Computed values

When the (110) face of CoFe7 in Fmmm, orthorhombic (9.9 Å thin film) is calculated with EAM (force field), the surface energy per unit area is 1.35 J m⁻².
We ran BEEF-vdW on the (010) face of CoFe4 in Fmmm, orthorhombic (7.9 Å thin film) (remark: doubtful: it includes the strain energy of another functional's geometry) and found that its surface energy per unit area is 2.40 J m⁻².
When the (100) face of GaLa2NiSi2 in Imm2, orthorhombic (4.1 Å thin film) is calculated with AM05 (remark: doubtful: it includes the strain energy of another functional's geometry), the surface energy per unit area is 1.33 J m⁻².
We ran PBEsol+SOC on the (010) face of CoFeSi in Pnma, orthorhombic (3.7 Å thin film) and found that its surface energy per unit area is 2.30 J m⁻².
When the (001) face of CuPt2 in Pnma, orthorhombic (16.2 Å thin film) is calculated with MEAM (force field), the surface energy per unit area is 1.72 J m⁻².
We ran MACE-MPA-0 (machine-learned potential) on the (010) surface of La6NO5 in C2/m (10.9 Å film) and found that its surface energy per unit area is 0.98 J m⁻².
We ran SCAN+rVV10 on the (010) face of Cu2SiTe3 in Fdd2, orthorhombic (12.5 Å thin film) (remark: doubtful: it includes the strain energy of another functional's geometry) and found that its surface energy per unit area is 0.51 J m⁻².
We ran HSE on the (100) face of BiCaLi in Pnma, orthorhombic (3.8 Å thin film) and found that its surface energy per unit area is 0.57 J m⁻².
When the (010) face of wolframite-type gallium niobate (11.1 Å thin film) is calculated with r2SCAN+D3(BJ)-ATM, the surface energy per unit area is 1.37 J m⁻².
When the (10-10) face of CoPt2 in P-62m, hexagonal (12.6 Å thin film) is calculated with HISS (remark: doubtful: it includes the strain energy of another functional's geometry), the surface energy per unit area is 0.68 J m⁻².
We ran PET-OMat-S (machine-learned potential) on the (10-11) face of CuPt4 in R-3m, rhombohedral (9.4 Å thin film) and found that its surface energy per unit area is 1.88 J m⁻².
We ran PET-MAD-S 1.6 (machine-learned potential) on the (100) surface of Si3C2Ge in Pmn21 (7.8 Å film) and found that its surface energy per unit area is 1.58 J m⁻².
We ran r²SCAN on the (010) face of Mg5SSe4 in Immm, orthorhombic (8.1 Å thin film) and found that its surface energy per unit area is 0.43 J m⁻².
When the (100) surface of Ta2NbSi2 in P4/mbm (13.4 Å film) is calculated with MS-B86bl (remark: doubtful: it includes the strain energy of another functional's geometry), the surface energy per unit area is 2.50 J m⁻².
When the (11-20) face of Al2MgPt4Y in R-3m, rhombohedral (4.3 Å thin film) is calculated with HSE (remark: doubtful: it includes the strain energy of another functional's geometry), the surface energy per unit area is 1.42 J m⁻².
When the (100) face of BaBr3Rb in Pmmn, orthorhombic (4.9 Å thin film) is calculated with r2SCAN+rVV10, the surface energy per unit area is 0.29 J m⁻².